SrCaCl2F2 (space group P4/nmm) by r²SCAN+rVV10 -> formation energy from the elements -3.63 eV/atom
cubic TiBe (space group Pm-3m) by r²SCAN -> formation energy from the elements -0.16 eV/atom
monoclinic Ca13Al14 (space group C2/m) by r²SCAN+rVV10 -> formation energy from the elements -0.29 eV/atom
orthorhombic NbSi (space group Pnma) by r²SCAN -> formation energy from the elements -0.59 eV/atom